Computed values

With rVV10, we obtain for AlBN₂ [Amm2] (remark: doubtful) a mh* (harmonic average over directions) of 1.152 m0.
With PBE0@PBE, we obtain for a nanosheet of SnBiSbTe₄ (-1.5% in-plane biaxial strain) an ionization energy of 5.24 eV.